- MnB4 [Pnnm]: DFT-PBEsol electronic density of states near the Fermi level (within about 0.2 eV) 0.191 states/eV per atom, spin polarization near the Fermi level -14.45 %, maximum local spin moment 0.536 μB
- AgAu2CuIn2 [P3m1], cell parameters taken from NiAu2CuIn2: OFR2 electronic density of states near the Fermi level (within about 0.2 eV) 0.229 states/eV per atom
- UFe2Si2 [I4/mmm], +2.25% equibiaxial strain in (001), other strain components zero: DFT-PBEsol electronic density of states near the Fermi level (within about 0.2 eV) 1.046 states/eV per atom, spin polarization near the Fermi level 29.00 %, maximum local spin moment 1.033 μB, energy difference ΔE with respect to the unstrained lattice 19.90 meV atom⁻¹, average in-plane normal stress (+ tensile, − compressive) 9.223 GPa
- NbIr2Co [Ama2]: DFT-PBEsol electronic density of states near the Fermi level (within about 0.2 eV) 0.593 states/eV per atom, relative energy vs. the Cmcm polymorph 19.99 meV atom⁻¹
- ZrNi2Ge [P63/mmc], (0001) biaxial strain, ε = +0.8%: MS-PBEl electronic density of states near the Fermi level (within about 0.2 eV) 0.672 states/eV per atom
- Rh3AgCu2Al2 [Pmmm]: DFT-HSE06 electronic density of states near the Fermi level (within about 0.2 eV) 0.221 states/eV per atom, Voigt–Reuss–Hill shear modulus 79.57 GPa, E_Hill 207.7 GPa, νH 0.305, isotropic aggregate VP 5.542 km s⁻¹, transverse elastic wave velocity in the polycrystal 2.934 km s⁻¹
- PtReS4 [C2/m]: r2SCAN+rVV10 electronic density of states near the Fermi level (within about 0.2 eV) 0.474 states/eV per atom
- Cu3AsS2Se2 [Fmm2], (100) biaxial strain, ε = +1.6%: DFT-r2SCAN electronic density of states near the Fermi level (within about 0.2 eV) 0.203 states/eV per atom, energy difference ΔE with respect to the unstrained lattice 4.096 meV atom⁻¹, average in-plane normal stress (+ tensile, − compressive) 2.145 GPa
- Zn8AlGa [C2/m], -1.5% equibiaxial strain in (001), other strain components zero: HISS electronic density of states near the Fermi level (within about 0.2 eV) 0.229 states/eV per atom, average in-plane normal stress (+ tensile, − compressive) -3.011 GPa
- Ba2IrO4 [I4/mmm], (100) biaxial strain, ε = -0.8%: DFT (LDA) electronic density of states near the Fermi level (within about 0.2 eV) 0.529 states/eV per atom
- Ta2CdBr6 [C2/m]: r2SCAN+rVV10 electronic density of states near the Fermi level (within about 0.2 eV) 0.239 states/eV per atom
- CrAl4 [I4/m]: BLYP electronic density of states near the Fermi level (within about 0.2 eV) 0.436 states/eV per atom, spin polarization near the Fermi level -14.87 %, maximum local spin moment 0.471 μB
- Hf2NbGa [Cmcm]: DFT-HSE06 electronic density of states near the Fermi level (within about 0.2 eV) 0.599 states/eV per atom
- WSi [P213], +3% [111] uniaxial strain: DFT (LDA) electronic density of states near the Fermi level (within about 0.2 eV) 0.567 states/eV per atom
- Y2BiO2 [I4/mmm], +3.6% uniaxial strain along [100]: DFT (LDA) electronic density of states near the Fermi level (within about 0.2 eV) 0.123 states/eV per atom, tension-positive uniaxial stress 3.619 GPa
- Sc2FeCo3 [R-3m], (0001) biaxial strain, ε = +1.6%: TASK electronic density of states near the Fermi level (within about 0.2 eV) 0.627 states/eV per atom, spin polarization near the Fermi level -58.75 %, maximum local spin moment 2.676 μB
- B3N2Sb [Fmm2]: SOGGA electronic density of states near the Fermi level (within about 0.2 eV) 0.164 states/eV per atom
- MnFePd2Ni4 [Pmm2]: DFT-PBEsol electronic density of states near the Fermi level (within about 0.2 eV) 0.754 states/eV per atom, spin polarization near the Fermi level -35.99 %, maximum local spin moment 3.385 μB
- Ni2Al3 [I4/mmm], +2.4% [100] uniaxial strain: N12 electronic density of states near the Fermi level (within about 0.2 eV) 0.252 states/eV per atom, energy difference ΔE with respect to the unstrained lattice 2.813 meV atom⁻¹, tension-positive uniaxial stress 3.392 GPa
- Fe3Pt2Ni3 [P-4m2]: revTPSS electronic density of states near the Fermi level (within about 0.2 eV) 0.887 states/eV per atom, spin polarization near the Fermi level -62.66 %, maximum local spin moment 2.935 μB
- CdMnO3 [I4/mcm], cell parameters taken from CdTiO3: DFT-r2SCAN electronic density of states near the Fermi level (within about 0.2 eV) 0.121 states/eV per atom, spin polarization near the Fermi level -18.60 %, maximum local spin moment 2.924 μB
- BaMn2PSb [I4mm]: DFT-PBEsol electronic density of states near the Fermi level (within about 0.2 eV) 0.726 states/eV per atom, spin polarization near the Fermi level -21.94 %, maximum local spin moment 1.805 μB, magnetocrystalline anisotropy energy (positive for an easy axis) 0.179 meV atom⁻¹, magneto-crystalline anisotropy energy (MAE) per volume (positive values favour an easy axis) 1.404 MJ/m³, μ_orb of the most magnetic element 0.036 μB
- Mg2In2O3Te2 [P-3m1]: rev-vdW-DF2 (remark: doubtful) electronic density of states near the Fermi level (within about 0.2 eV) 0.356 states/eV per atom
- TiNbCo2Si4 [P-4m2]: DFT (LDA) (remark: doubtful: the average over energy may be far from the value at the Fermi level itself, and can even change the other way) electronic density of states near the Fermi level (within about 0.2 eV) 0.737 states/eV per atom
- TiMoN2 [P4/mmm]: AM05 electronic density of states near the Fermi level (within about 0.2 eV) 0.567 states/eV per atom, Fermi velocity averaged over the Fermi surface 5.532 10⁵ m/s
- Y3Sc3RhPbSi [P-6]: DFT (LDA) (remark: doubtful: the average over energy may be far from the value at the Fermi level itself, and can even change the other way) electronic density of states near the Fermi level (within about 0.2 eV) 1.052 states/eV per atom
- Cr2FeGaN [P4/mmm], (001) biaxial strain, ε = +2.4%: DFT-r2SCAN electronic density of states near the Fermi level (within about 0.2 eV) 0.688 states/eV per atom, spin polarization near the Fermi level 41.78 %, maximum local spin moment 2.674 μB, μ_orb of the most magnetic element 0.062 μB, energy difference ΔE with respect to the unstrained lattice 4.545 meV atom⁻¹, average in-plane normal stress (+ tensile, − compressive) 2.862 GPa
- TiVAl [I4mm]: optB88-vdW electronic density of states near the Fermi level (within about 0.2 eV) 1.198 states/eV per atom, Fermi velocity averaged over the Fermi surface 2.074 10⁵ m/s, spin polarization near the Fermi level 13.16 %, maximum local spin moment 0.504 μB
- Ta5Rh [Cmmm], +3% [100] uniaxial strain, lateral dimensions fixed: r2SCAN+D3(BJ)-ATM (remark: doubtful: the average over energy may be far from the value at the Fermi level itself, and can even change the other way) electronic density of states near the Fermi level (within about 0.2 eV) 0.707 states/eV per atom
- Pd5SnTe2 [I4/mmm], (001) biaxial strain, ε = -1%: OFR2 electronic density of states near the Fermi level (within about 0.2 eV) 0.331 states/eV per atom
- Ca2IrPtO6 [P-3m1], cell parameters taken from Ba2IrPtO6: DFT-PBEsol (remark: doubtful) electronic density of states near the Fermi level (within about 0.2 eV) 0.865 states/eV per atom, spin polarization near the Fermi level -15.31 %
- Mn6Bi2P [P-62m], ferromagnetic (0001) planes stacked antiferromagnetically: r2SCAN-L electronic density of states near the Fermi level (within about 0.2 eV) 0.913 states/eV per atom, spin polarization near the Fermi level -27.25 %, maximum local spin moment 3.497 μB